formula; symmetry; case; method; remark; result
reaction Rh(EtCp)(chd)* → Rh(cyclo[CH2CHCHCHCHCH])(EtCp)* + H* on Rh(111) precovered with 5.7 NH per nm²; -; 1.57 nm² cell, chd: 1,3-cyclohexadiene; r2SCAN+rVV10//rev-vdW-DF2; "the same calculation in rev-vdW-DF2 missed its lab check on clean surfaces' barriers; the slab's lower magnetic state isn't used; it binds differently on the clean surface"; energy of the transition state less that on the clean surface, both relative to the gas 1.19 eV
tetragonal ditungsten nitride (W2N); I41/amd, no. 141; unsupported nanowire of diameter 0.93 nm with its axis along [100], made, 24 atoms per repeat, as W16N8; r2SCAN; -; density of states at the Fermi level 0.438 states/(eV atom)
4H-silicon carbide; -; F-Mg pair (F_{i}–Mg_{Si}), on the quasi-cubic site of Si, net spin 2 μB at charge +1 and 1 μB at charge 0; HSE06; "the spin is unsure; such values missed their lab check"; "relaxation energy (charge +1, from the geometry of charge 0) 0.34 eV; Huang Rhys factor (charge +1, from the geometry of charge 0) 10; effective phonon energy (charge +1, along the +1/0 configuration coordinate) 26 meV; relaxation energy (charge 0, from the geometry of charge +1) 0.41 eV; Huang Rhys factor (charge 0, from the geometry of charge +1) 11; effective phonon energy (charge 0, along the +1/0 configuration coordinate) 30 meV"
α-quartz SiO2(10-10) with 7.6 vicinal silanols per nm², after adsorbing 6.1 HCl per nm²; -; removal of one surface atom as H2O(g), 1.31 nm² cell; RPBE//r2SCAN+rVV10; "not checked against measurements; an upper bound"; removal energy (at the easiest site found, with any ligands taken from the surface) 0.46 eV
fluorinated monoclinic HfO2(-111), with 18.3 F per nm²; -; ligand transfer F* + Htfac → tfac* + HF (tfac = trifluoroacetylacetonate), which hands tfac to a top Hf atom (originally bonded to 5 F and 3 O), 1.31 nm² cell; ωB97M-V//r2SCAN+rVV10; "not checked against measurements; the starting site has a lower form; the surface is metastable, as it has a lower form"; "adsorption energy before reaction (negative if bound) -1.15 eV; reaction energy (from the separated reactants to the separated products) -0.40 eV; reaction energy (from the separated reactants to the adsorbed products, before desorption) 0.35 eV"
gaseous Fe(CO)3(CNMe); -; name: tricarbonyl(methyl isocyanide)iron; G0W0@ωB97X-D3(BJ)//ωB97X-D3(BJ); "not checked against measurements; a ground state's spin is unsure"; "binding energy of occupied level 7 (counted from the highest, with levels of like energy grouped) 13.7 eV; binding energy of occupied level 8 (counted from the highest, with levels of like energy grouped) 13.8 eV; binding energy of occupied level 9 (counted from the highest, with levels of like energy grouped) 13.9 eV; binding energy of occupied level 10 (counted from the highest, with levels of like energy grouped) 14.0 eV; binding energy of occupied level 11 (counted from the highest, with levels of like energy grouped) 14.9 eV; binding energy of occupied level 12 (counted from the highest, with levels of like energy grouped) 15.1 eV"
gas-phase proton-transfer reaction GeCl4 + CH3CH(CH3)OH → GeCl3OCH(CH3)2 + HCl; -; -; ωB97X-D3(BJ); -; "Ge-Cl distance (reacting bond in the first reactant) 2.11 Å; Ge-Cl Mayer bond order (reacting bond in the first reactant) 1.12; Hirshfeld charge on the Ge in the first reactant 0.42 e; H-O distance (reacting bond in the second reactant) 0.96 Å; H-O Mayer bond order (reacting bond in the second reactant) 0.98"
slab of Si(110) whose top-layer atoms are each capped with one H; -; "etch step (*Si)SiH3 + *Si-H → *Si-*Si + SiH4(g) (SiH4 leaving, with a neighbour's H; once the site has reacted with 2 H2), 1.25 nm² cell"; HSE06-D3(BJ)//r2SCAN+rVV10 with a ωB97M-V cluster correction; "r2SCAN+rVV10 missed its lab check on barriers; a higher saddle may lie on the way; may include the relief of strain in an etched pit; the saddle covers only part of the step"; reverse barrier (from the adsorbed products) 1.65 eV